{"compound": "the reaction N2H4* → 2 NH2* on Ru(0001) precovered with 2.9 tmm per nm²", "system": "1.02 nm² cell, tmm: trimethylenemethane", "method": "optB88-vdW//rev-vdW-DF2", "remark": "the same calculation in rev-vdW-DF2 missed its lab check on clean surfaces' barriers; any barrier to entering the layer is left out", "Ea,app (from the gas-phase reactant) [eV]": -0.26}
{"compound": "the reaction Rh(EtCp)(CO)2* → Rh(EtCp)(CO)* + CO* on Rh(111) precovered with 7.6 CO per nm²", "system": "1.57 nm² cell", "method": "r2SCAN+rVV10//rev-vdW-DF2", "remark": "the same calculation in rev-vdW-DF2 missed its lab check on clean surfaces' barriers; any barrier to entering the layer is left out; the slab's lower magnetic state isn't used", "Ea,app (from the gas-phase reactant) [eV]": -3.52}
{"compound": "reaction Ir(acac)(CO)2* → Ir(CH3C(O)CC(CH3)O)(CO)2* + H* on Ir(111) precovered with 11.2 Al per nm²", "system": "1.61 nm² cell, acac: acetylacetonate", "method": "rev-vdW-DF2", "remark": "this method missed its lab check on clean surfaces' barriers; the barrier may be far too high, as the path may not begin at the reactant's lowest pose; the surface itself rearranges; the search may have missed a lower arrangement of the layer; the barrier may be too low, as DFT didn't follow the whole path", "Ea,app (from the gas-phase reactant) [eV]": -2.64}
{"compound": "decomposition of surface-bound H2O to surface-bound OH and H on Mo(110) with 1.8 coadsorbed CH2CHCHCH2 per nm²", "system": "supercell area of 1.12 nm²", "method": "optB88-vdW//rev-vdW-DF2", "remark": "the same calculation in rev-vdW-DF2 missed its lab check on clean surfaces' barriers; the layer has a lower arrangement that the search missed; any barrier to entering the layer is left out", "Ea,app (from the gas-phase reactant) [eV]": -0.24}